Calculated properties

crystal  space group  system  functional  result
GeSi₉  R3m, #160  -  GFN1-xTB (tight binding)  elastic constant C13 45.30 GPa; elastic constant C33 158.2 GPa; elastic constant C44 40.41 GPa; Poisson's ratio ν_H in the Hill approximation 0.269; Vickers hardness H_V from an empirical formula 6.853 GPa; polycrystalline longitudinal elastic wave velocity v_l 7.678 km/s
KNbO3  Amm2  -2.25% biaxial strain in the (100) plane  DFT (PBE)  calculated smallest direct gap 2.122 eV
GeO₈Si₂Sn  C2, #5  -0.8% uniaxial strain along [100]  DFT (LDA)  calculated band gap 3.34 eV
HfO₆Pb₂Sn  P4/mmm, #123  -  DFT (PBEsol)  electron effective mass 0.28 m_e